First-principles data

Within MS1, SrAg2Te2 [P-3m1] is found to have a directionally averaged hole effective mass (harmonic mean) of 0.217 mₑ.